Computed values

transition-state theory on r2SCAN+rVV10 run on amorphous SiBCN with 8 at.% H (Si28B24N54C8H10 model), one N2 molecule (remark: not checked against measurements; the glass is a bond-switching model; for the intact gas, which may also react with the glass; uncertain by an order of magnitude or more; a real film may be far more permeable; in some cells what the saddle joins is unconfirmed, or the top is approximate, as no saddle converged, or counted from a lower form of the glass) finished: log10 of the permeability in mol/(m s Pa) (dilute gas, 25 °C, median over 5 cells) = -38.1, log10 of the permeability in mol/(m s Pa) (dilute gas, 200 °C, median over 5 cells) = -29.7, log10 of the permeability in mol/(m s Pa) (dilute gas, 400 °C, median over 5 cells) = -25.4
transition-state theory on r2SCAN on r2SCAN+rVV10 geometries run on organosilicate glass (SiCOH) with CH3/Si = 2/3 (Si27C18O45H54 model), one NH3 molecule (remark: not checked against measurements; the glass is a bond-switching model; uncertain by an order of magnitude or more; a real film may be far more permeable; in some cells a lower path may be missing, or what the saddle joins is unconfirmed, or the barrier is only a lower bound for its path, or the top is approximate, as no saddle converged) finished: log10 of the permeability in mol/(m s Pa) (dilute gas, 25 °C, median over 5 cells) = -18.4, log10 of the permeability in mol/(m s Pa) (dilute gas, 200 °C, median over 5 cells) = -17.1, log10 of the permeability in mol/(m s Pa) (dilute gas, 400 °C, median over 5 cells) = -16.4
transition-state theory on r2SCAN+rVV10 run on amorphous organosilica (SiCOH) with a quarter of its siloxane linkages replaced by Si-CH2-Si (represented by Si32C16O48H32), one HCl molecule, passing through a ring of 10 Si, 3 C and 7 O at one periodic cell's bottleneck, centred 1.3 Å from the nearest atom of the undisturbed structure, closest contact 1.71 Å between H of the gas and O of the glass (remark: not checked against measurements; the glass is a bond-switching model; the top is approximate, as no saddle converged; uncertain by an order of magnitude or more; a real film may be far more permeable) finished: log10 of the permeability in mol/(m s Pa) (that cell's, dilute gas, 200 °C) = -27.9, log10 of the permeability in mol/(m s Pa) (that cell's, dilute gas, 400 °C) = -24.2
transition-state theory on r2SCAN+rVV10 run on a-Si4O5N2, one HF molecule, at the diffusion bottleneck of one model cell, within a ring of 6 silicon, 3 nitrogen and 3 oxygen atoms, centred 2.16 Å from the nearest atom of the undistorted glass, with a closest contact of 1.48 Å between H and N (remark: not checked against measurements; a learned potential made the glass; for the intact gas, which may also react with the glass; uncertain by an order of magnitude or more; a real film may be far more permeable) finished: log10 of the permeability in mol/(m s Pa) (that cell's, dilute gas, 200 °C) = -22.3, log10 of the permeability in mol/(m s Pa) (that cell's, dilute gas, 400 °C) = -20.3, log10 of the permeability in mol/(m s Pa) (that cell's, dilute gas, 900 °C) = -18.1
transition-state theory on r2SCAN+rVV10 run on H-free amorphous silicon oxycarbide with 9 at.% C (Si42C10O64 model), one NH3 molecule, at one supercell's bottleneck, ringed by 9 Si and 9 O atoms and centred 2.39 Å from the nearest atom of the empty host, with a closest H–O contact of 2.17 Å (remark: not checked against measurements; the glass is a bond-switching model; may hold only below about 10^-3 Pa; for the intact gas, which may also react with the glass; uncertain by an order of magnitude or more; a real film may be far more permeable) finished: log10 of the permeability in mol/(m s Pa) (that cell's, dilute gas, 25 °C) = -16.5
transition-state theory on r2SCAN+rVV10 run on a-Al2O3, one H2 molecule, at one supercell's bottleneck, ringed by 4 Al and 4 O atoms and centred 1.88 Å from the nearest atom of the empty host, with a closest H–O contact of 1.99 Å (remark: not checked against measurements; a learned potential made the glass; uncertain by an order of magnitude or more; a real film may be far more permeable) finished: log10 of the permeability in mol/(m s Pa) (that cell's, dilute gas, 25 °C) = -50.8, log10 of the permeability in mol/(m s Pa) (that cell's, dilute gas, 200 °C) = -37.1, log10 of the permeability in mol/(m s Pa) (that cell's, dilute gas, 400 °C) = -30.2
transition-state theory on r2SCAN+rVV10 run on normal-density SiO2 continuous random network generated by bond switching, one Kr atom, at one supercell's bottleneck, ringed by 8 Si and 8 O atoms and centred 2.04 Å from the nearest atom of the empty host, with a closest Kr–O contact of 2.70 Å (remark: this method missed its lab check on average over such films; the glass is a bond-switching model; uncertain by an order of magnitude or more; this model of silica is too open, and so too permeable) finished: log10 of the permeability in mol/(m s Pa) (that cell's, dilute gas, 25 °C) = -42.9, log10 of the permeability in mol/(m s Pa) (that cell's, dilute gas, 200 °C) = -32.3, log10 of the permeability in mol/(m s Pa) (that cell's, dilute gas, 400 °C) = -26.9, log10 of the permeability in mol/(m s Pa) (that cell's, dilute gas, 900 °C) = -21.5
transition-state theory on r2SCAN+rVV10 run on amorphous HfSiO4, one Kr atom, at one cell's bottleneck, in a ring of 4 Hf, 2 Si and 6 O atoms, centred 2.04 Å from the nearest atom of the undisturbed glass, closest contact Kr to O 2.67 Å (remark: not checked against measurements; a learned potential made the glass; the top is approximate, as no saddle converged; uncertain by an order of magnitude or more; a real film may be far more permeable) finished: log10 of the permeability in mol/(m s Pa) (that cell's, dilute gas, 25 °C) = -48.5, log10 of the permeability in mol/(m s Pa) (that cell's, dilute gas, 200 °C) = -35.9, log10 of the permeability in mol/(m s Pa) (that cell's, dilute gas, 400 °C) = -29.5, log10 of the permeability in mol/(m s Pa) (that cell's, dilute gas, 900 °C) = -23.0
transition-state theory on rev-vdW-DF2 on r2SCAN+rVV10 geometries run on fluorosilicate glass (SiOF) with 7% F (modelled as Si36F8O68), one H2O molecule (remark: not checked against measurements; the glass is a bond-switching model; may hold only below about 10^4 Pa; uncertain by an order of magnitude or more; a real film may be far more permeable; in some cells one of the path's saddles is unconfirmed, so the barrier may be too low) finished: log10 of the permeability in mol/(m s Pa) (dilute gas, 25 °C, median over 5 cells) = -17.1
transition-state theory on r2SCAN+rVV10 run on amorphous SiOCN with 11 at.% H (Si40O40N18C10H14 model), one NO molecule, at one supercell's bottleneck, with a closest N–H contact of 2.02 Å and its centre 1.88 Å from the nearest atom of the empty host (remark: not checked against measurements; the glass is a bond-switching model; the search can miss sites where the gas takes an electron or reacts; may hold only below about 10^5 Pa; the gas only turns or shifts at the saddle; uncertain by an order of magnitude or more; a real film may be far more permeable) finished: log10 of the permeability in mol/(m s Pa) (that cell's, dilute gas, 25 °C) = -15.8
transition-state theory on PBE0-D3(BJ) on r2SCAN+rVV10 geometries run on a-SiCN:H with 21 at.% H (modeled as Si46N32C26H28), one triplet O2 molecule (remark: not checked against measurements; the glass is a bond-switching model; the search can miss sites where the gas takes an electron or reacts; for the intact gas, which may also react with the glass; may be too low, as a cell with no path isn't counted; uncertain by an order of magnitude or more; a real film may be far more permeable; in some cells another electronic state may be lower) finished: log10 of the permeability in mol/(m s Pa) (dilute gas, 25 °C, median over 3 cells) = -38.0, log10 of the permeability in mol/(m s Pa) (dilute gas, 200 °C, median over 3 cells) = -29.6, log10 of the permeability in mol/(m s Pa) (dilute gas, 400 °C, median over 3 cells) = -25.3
transition-state theory on r2SCAN+rVV10 run on amorphous sp²-bonded BN, one HF molecule (remark: not checked against measurements; the glass is a bond-switching model; may hold only below about 10^2 Pa; for the intact gas, which may also react with the glass; may be too low, as a cell with no path isn't counted; uncertain by an order of magnitude or more; a real film may be far more permeable; in some cells the gas reacts beyond the saddle) finished: log10 of the permeability in mol/(m s Pa) (dilute gas, 25 °C, median over 2 cells) = -35.3